With PBE+D3(BJ), we obtain for ordered WS1.75Te0.25 [Cm] an a-axis length of 11.05 Å, a lattice constant b of 6.383 Å, a c-axis length of 6.534 Å, a ρ of 8.152 g/cm³, a mean distance to the closest neighbouring atom of 2.433 Å and a conventional unit-cell parameter β of 106.1 degrees.
With r2SCAN+D3(BJ), we obtain for Zr3Se5Te [P3m1] a formation energy from the elements of -1.5 eV atom⁻¹.
Calculations on NaPb3 [Pm-3m] with DFT (PBEsol) yield a DOS within ~0.2 eV of EF of 0.499 states/eV per atom.
Calculations on a 2D sheet of bismuth tellurium iodide (BiTeI) (+1.5% equibiaxial in-plane strain) with DFT (PBE) yield a strain energy per atom of 2.588 meV/atom and an average in-plane stress (tensile positive) of 0.481 N/m.
Calculations on LiMg14Sn [Amm2] with SevenNet-0 (machine-learned potential) yield a formation energy from the elements of 0.0 eV atom⁻¹.
With PBEsol+D3(BJ), we obtain for Na4SnO3 [Cc] an electron band mass of 1.47 m_0.
Calculations on ordered TiSi0.5Ge0.5 [Pmmm] with DFT (PBE) yield an a-axis length of 3.662 Å, a lattice constant b of 3.783 Å, a c-axis length of 4.464 Å, a ρ of 5.275 g/cm³, a mean distance to the closest neighbouring atom of 2.633 Å and a shortest bond length from Ge to its first coordination sphere of 2.633 Å.
Calculations on CoNi3Si8 [C2/m] (+1% equibiaxial strain in (100)) with DFT (PBEsol) yield a V/N of 13 Å^3/atom.
With DFT-LDA, we obtain for fcc cobalt metal a magnetic moment per atom of 1.5 μ_B/atom. In the lab, it shows a saturation moment per atom of 1.7 μB (close-packed cubic).
With r2SCAN meta-GGA, we obtain for ordered Zn0.5Cd0.5Te [P-4m2] (+1.2% equibiaxial strain in (001)) a theoretical direct gap Eg,dir of 1.367 eV.
Calculations on thorium (Th) [Fm-3m] (relaxed from fcc) with r2SCAN+rVV10 yield a DOS within ~0.2 eV of EF of 1.220 states/eV per atom and an average vF of 6.762 10⁵ m/s.
Calculations on Zr6TiTe2 [P-62m] (using the Zr6FeTe2 cell parameters) with DFT (PBEsol) yield a DOS within ~0.2 eV of EF of 0.687 states/eV per atom.
Calculations on Na2MnV3O8 [R3] with SevenNet-0 (machine-learned potential) (remark: not the ground state) yield a lowest optical phonon frequency at Γ (imaginary shown as negative) of 87.65 cm-1.
With DFT (PBEsol), we obtain for LaPd5 [P6/mmm] a DOS within ~0.2 eV of EF of 0.828 states/eV per atom, a shear modulus (VRH average) of 54.16 GPa, an E_Hill of 145.0 GPa, a c11 of 217.8 GPa, a c12 of 120.2 GPa and a c13 of 107.9 GPa.
Calculations on NbW3S7Se [P3m1] (+1.6% strain along [11-20], no Poisson relaxation) with rev-vdW-DF2 yield a DOS within ~0.4 eV of EF of 0.209 states/eV per atom, a strain energy per atom of 2.883 meV/atom and a σ_uniaxial (tensile > 0) of 3.306 GPa.
Calculations on lithium niobate-type zinc metagermanate with DFT (PBEsol) yield a theoretical direct gap Eg,dir of 1.637 eV.